First-principles data

HSE06-D3(BJ)//r2SCAN+rVV10 run on (101) surface of α-cristobalite SiO2 with 4.9 F/nm², etch step (*O)2SiF2 + HF(g) + H2O(g) → (*O)SiF3 + *OH + H2O(g) (HF breaking the Si-O back bond, with H2O as the proton's relay; once the site has reacted with 1 HF), 1.63 nm² supercell (remark: not checked against measurements) finished: E_coads of both molecules before reaction (negative if bound) = -0.80 eV, ΔEr from isolated reactants to desorbed products = -0.13 eV, overall reaction energy at the most favorable site found, separated reactants to separated products = -0.41 eV, energy of reaction from the isolated reactants to the adsorbed products, without desorption = -0.58 eV
HSE06-D3(BJ)//r2SCAN+rVV10 run on amorphous Al2O3 with a surface OH concentration of 7.2 × 10¹⁴ cm⁻², etch step *Al + *OH + HF(g) + NH3(g) → *Al-F + H2O(g) + NH3(g) (HF turning OH into H2O, with NH3 as the proton's relay), 1.11 nm² supercell (remark: not checked against measurements; one patch of a glass that a learned potential made; the surface is metastable, as it has a lower form) finished: E_coads of both molecules before reaction (negative if bound) = -1.61 eV, ΔEr from isolated reactants to desorbed products = -0.62 eV, energy of reaction from the isolated reactants to the adsorbed products, without desorption = -1.68 eV, E_des of both gaseous products = 1.06 eV
rev-vdW-DF2//r2SCAN+rVV10 run on Si(111) surface with each topmost Si atom capped by a single CH3, etch step (*Si)3Si(CH3) + HF(g) + H2O(g) → (*Si)2SiF(CH3) + *SiH + H2O(g) (HF breaking the Si-Si back bond, with H2O as the proton's relay), cell area 1.15 nm² (remark: not checked against measurements) finished: E_coads (both molecules before reaction, negative when bound) = -0.63 eV, relative energy of the separated products (separated reactants = 0) = 0.17 eV, ΔE_rxn from isolated reactants to adsorbed products (before desorption) = -0.04 eV, desorption energy E_des of the volatile product = 0.21 eV
HSE06-D3(BJ)//r2SCAN+rVV10 run on amorphous HfO2 with 6.7 F/nm², etch step *HfF4 + *O + HF(g) + H2O(g) → *HfF4-F + *O-H + H2O(g) (HF splitting its H-F bond over HfF4 and O, with H2O as the proton's relay), initial bond lengths at one Hf site: Hf–O 1.96, 2.03, 2.03 Å, Hf–F 2.16, 2.18, 2.25, 2.43 Å, cell area 1.19 nm² (remark: not checked against measurements; one patch of a glass that a learned potential made; one site of one small amorphous model; the surface is metastable, as it has a lower form) finished: E_coads of both molecules before reaction (negative if bound) = -1.85 eV
ωB97M-V//r2SCAN+rVV10 run on chlorinated rutile TiO2(110), with 2.6 terminal Cl and 2.6 bridging Cl per nm², etch step *TiCl + *O + HF(g) + HF(g) → *TiCl-F + *O-H + HF(g) (HF splitting its H-F bond over TiCl and O, with a second HF as the proton's relay), 1.15 nm² cell (remark: not checked against measurements; includes the strain of a crowded layer; sensitive to the slab's thickness) finished: E_coads of both molecules before reaction (negative if bound) = -1.30 eV
rev-vdW-DF2//r2SCAN+rVV10 run on β-Si3N4(0001) with 6.0 NH2 and 6.0 NH per nm², reaction N-MoCl4* + NH3 + NH3 → N-MoCl3(NH2)* + NH3·HCl (co-reactant's ligand exchange; following N-H* + MoCl5 → N-MoCl4* + HCl; the grafted Mo is bonded to one N of the surface; one surface proton has also moved), 1.50 nm² cell (remark: not checked against measurements) finished: pre-reaction co-adsorption energy of both molecules, negative for binding = -1.20 eV, energy of reaction from isolated reactants to adsorbed products, before any product desorbs = -0.64 eV
ωB97M-V//r2SCAN+rVV10 run on Si0.5Ge0.5(100)-(2×1), with one H on each dimer atom, etch step (*Ge)(*GeH)(*Si)SiH + HF(g) + H2O(g) → (*Ge)(*GeH)(*Si)SiF + H2(g) + H2O(g) (HF replacing H, with H2O as the proton's relay), four-coordinate silicon site, initial bond distances 1.49 Å to hydrogen, 2.36 Å to silicon, 2.40 and 2.45 Å to germanium, 1.22 nm² cell (remark: not checked against measurements; one random arrangement of the alloy) finished: E_coads of both molecules before reaction (negative if bound) = -0.73 eV, ΔEr from isolated reactants to desorbed products = -0.96 eV, energy of reaction from the isolated reactants to the adsorbed products, without desorption = -1.38 eV, E_des of both gaseous products = 0.42 eV
RPBE//r2SCAN+rVV10 run on H-Ge(100) surface (2×1, 1 H on each dimer atom), etch step (*Ge)2(*GeH)GeF + HF(g) + HF(g) → (*Ge)2GeF2 + *GeH2 + HF(g) (HF breaking the Ge-Ge dimer bond, with a second HF as the proton's relay), cell area 1.28 nm² (remark: not checked against measurements) finished: E_coads (both molecules before reaction, negative when bound) = -0.41 eV, relative energy of the separated products (separated reactants = 0) = -0.17 eV, ΔE_rxn from isolated reactants to adsorbed products (before desorption) = -0.31 eV, desorption energy E_des of the volatile product = 0.14 eV
rev-vdW-DF2//r2SCAN+rVV10 run on AlN (10-10) surface, NH2:Al = 1:1 and H:N = 1:1 in the top layer, NH2 on Al and H on N, reaction N-AlEt2* + NH3 + NH3 → N-AlEt(NH2)* + C2H6 + NH3 (co-reactant's ligand exchange; following N-H* + AlEt3 → N-AlEt2* + C2H6; the grafted Al is bonded to one N and one NH2 of the surface), 0.93 nm² supercell (remark: not checked against measurements) finished: pre-reaction co-adsorption energy of both molecules, negative for binding = -0.79 eV, reaction energy after desorption of the gaseous product, relative to the separated reactants = -0.74 eV, reaction energy from separated reactants to separated products, best site found = -1.24 eV, energy of reaction from isolated reactants to adsorbed products, before any product desorbs = -1.47 eV, energy required to desorb both gaseous products = 0.73 eV
ωB97M-V//r2SCAN+rVV10 run on hydroxylated tetragonal SrTiO3(001), SrO-ended, with 3.3 OH that bridge two Sr and 3.3 lattice OH per nm², etch step *Sr + *OH + HF(g) + H2O(g) → *Sr-F + H2O(g) + H2O(g) (HF turning OH into H2O, with H2O as the proton's relay, with its F going to Sr), 1.21 nm² supercell (remark: not checked against measurements; the surface is metastable, as it has a lower form) finished: E_coads of both molecules before reaction (negative if bound) = -1.53 eV, ΔEr from isolated reactants to desorbed products = -0.79 eV, energy of reaction from the isolated reactants to the adsorbed products, without desorption = -2.39 eV, E_des of both gaseous products = 1.61 eV
HSE06-D3(BJ)//r2SCAN+rVV10 run on GaN(0001), with three F for every four top Ga atoms, etch step *GaF2 + *N + HF(g) + HF(g) → *GaF2-F + *N-H + HF(g) (HF splitting its H-F bond over GaF2 and N, with a second HF as the proton's relay), 1.05 nm² supercell (remark: not checked against measurements; the polar slab has an unscreened field) finished: E_coads of both molecules before reaction (negative if bound) = -2.21 eV